Q: What does r2SCAN+rVV10 give for AlZnPSe [#31]?
A: The cell volume per atom is 21.3 Å3/atom.

Task: estimate the DD-r2SCANH with spin-orbit coupling result for Hg₃BO₇P [#33].
Answer: calculated band gap Eg 3.39 eV

Task: estimate the r2SCAN+rVV10 result for the (0001) facet of Na₂TiBr₆ (sodium titanium bromide) [#148].
Answer: χ (semilocal DFT) 5.53 eV and semilocal ionization energy 7.30 eV

Task: estimate the r2SCAN+U result for manganese titanate-I.
Answer: magnetic moment 0.00 μB per atom

Task: estimate the r2SCAN+U+rVV10 result for MgSc₂O₄ (magnesium scandium oxide) [#227].
Answer: D_calc 3.56 g cm⁻³

Q: What does RPBE give for the (110) surface of Pt2SeS [P-4m2] (remark: on (110), C next to Pt, O to S)?
A: The final-state energy EFS for CO₂ dissociation (adjacent fragments, RPBE) is 1.79 eV.

Q: What does r2SCAN+rVV10, against HSE06's band edges give for an Ag-for-Mg substitution (Ag_Mg) in Mg₂TeSe [#160]?
A: The acceptor level above the VBM is 1.13 eV, the deepest defect level measured from the nearest band edge is 1.13 eV, the defect-related photoluminescence (PL) peak energy is 1.24 eV and the defect capture barrier Eb (classical) is 1.48 eV.

Q: What does DFT (r2SCAN) give for intermetallic MoCr₄ [#87]?
A: The maximum local moment m_max is 2.32 Bohr magnetons, the saturation magnetic polarisation Js is 0.00 T, the absolute value of the spin polarization at EF is 0.00 % and the energy of the lowest non-ferromagnetic order relative to the ferromagnetic state is -226 meV per magnetic atom.

Task: estimate the DFT (r2SCAN) result for the (10-10) facet of ScWSi (scandium tungsten silicide) [#189].
Answer: surface energy γ 2.12 J/m^2

Task: estimate the DFT (r2SCAN) result for intermetallic La₅Pd₅Cu₂ [#12].
Answer: magnetic moment 0.00 μB per atom

Task: estimate the the study of doping limits (r2SCAN, against HSE06's band edges) result for BaSr₇Ti₈O₂₄ (barium strontium titanium oxide) [#221].
Answer: EC − EF at the n-type doping limit -1.22 eV, p-type doping limit above the VBM 1.12 eV and doping limit (lesser of n-type and p-type) -1.22 eV

Q: What does DFT (r2SCAN) give for X2-Sc2SiO5 [C2/c]?
A: The separation between the STH level and the top of the valence band is 2.43 eV and the EST(h⁺) is 0.94 eV.

Task: estimate the DFT (r2SCAN) result for intermetallic CaNi₃ [#194].
Answer: D_calc 5.44 g cm⁻³, energy above the lowest-energy combination of other phases 79 meV per atom, cohesive energy per atom 4.04 eV atom⁻¹ and total density of states (TDOS) at EF 0.80 per eV per atom

Q: What does DFT (r2SCAN) give for MoBa₁₆Ge₁₆Si₁₅ [#146]?
A: The maximum local moment m_max is 1.33 Bohr magnetons, the saturation magnetic polarisation Js is 0.00 T and the energy of the lowest non-ferromagnetic order relative to the ferromagnetic state is -5 meV per magnetic atom.

Task: estimate the DFT (r2SCAN) result for ZnCdCu₄Si₂S₈ [#111].
Answer: D_calc 4.18 g cm⁻³, energy above the lowest-energy combination of other phases 10 meV per atom and cohesive energy per atom 3.84 eV atom⁻¹

Task: estimate the the study of a defect (r2SCAN+rVV10, against HSE06's band edges) result for Cu in an interstitial position (Cuᵢ) in Cd₃Se₂S [#9].
Answer: defect formation energy at mid-gap under the most favorable growth conditions 0.65 eV and interstitial formation energy at mid-gap (elemental reference) 0.65 eV

Q: What does r2SCAN+U give for Ho₈Cr₇MoO₃₂ (holmium chromium molybdenum oxide) [#23]?
A: The K0 is 142 GPa.

Q: What does DFT (r2SCAN) give for intermetallic Ti₆SnBi [#200]?
A: The formation energy from the elements is -0.26 eV atom⁻¹.

Task: estimate the DFT (r2SCAN) result for intermetallic SrZr₂Rh₃ [#123].
Answer: formation energy from the elements -0.70 eV atom⁻¹

Q: What does r2SCAN+rVV10 give for Mg2Ga2S5 [P-3m1]?
A: The formation energy from the elements is -1.22 eV atom⁻¹.

Task: estimate the DFT (r2SCAN) result for CuHfGeAs [#129].
Answer: particle elongation (Gibbs–Wulff construction) 1.02, flatness of the Wulff construction 1, largest {hkl} Wulff area fraction 39.2 %, surface energy weighted by Wulff facet area fractions 1.26 J/m^2, energy of formation for a particle 5 nanometres in size -0.393 eV atom⁻¹ and Wadell sphericity of the Wulff polyhedron 0.94

Q: What does r2SCAN+U give for Fe₆ZnMgCa₈Si₁₆O₄₈ [#5]?
A: The formation energy from the elements is -2.98 eV atom⁻¹.

Task: estimate the hybrid DFT (HSE06) result for ZnCu₂SiTe₂Se₂ [#5].
Answer: calculated Eg^dir 1.40 eV

Task: estimate the DFT (r2SCAN) result for ReAl15C8 [P3m1] (remark: the magnetic order is undecided).
Answer: magnetic moment 0.04 μB per atom

Q: What does DFT (r2SCAN) give for Li8LaMg48Sc7O64 [I4/mmm]?
A: The magnetic moment is 0.00 μB per atom.

Task: estimate the r2SCAN+rVV10 result for intermetallic SmRh₂Zn₃ [#191].
Answer: formation energy from the elements -0.57 eV atom⁻¹

Q: What does DFT (r2SCAN) give for Mg₃WO₆ (magnesium tungsten oxide) [#148]?
A: The shear modulus is 74 GPa and the Young's modulus is 191 GPa.

Task: estimate the DFT (r2SCAN) result for MoGa₁₅Cu₁₆Se₂₄S₈ [#1] (remark: the magnetic order is undecided).
Answer: maximum local moment m_max 0.60 Bohr magnetons, saturation magnetic polarisation Js 0.01 T and energy of the lowest non-ferromagnetic order relative to the ferromagnetic state 0.0 meV per magnetic atom

Task: estimate the DFT (r2SCAN) result for Y₇Zr₈RuN₁₆ (yttrium zirconium ruthenium nitride) [#2].
Answer: magnetic moment 0.00 μB per atom

Q: What does DFT (r2SCAN) give for Nb2GeC MAX phase [P63/mmc]?
A: The magnetic moment is 0.00 μB per atom.

Q: What does DFT (r2SCAN) give for La₃BeScS₇ (lanthanum beryllium scandium sulfide) [#173]?
A: The K0 is 57 GPa.

Q: What does DFT (r2SCAN) give for the (10-10) facet of Ca₂PtO₄ (calcium platinum oxide) [#189]?
A: The surface energy γ is 1.14 J/m^2.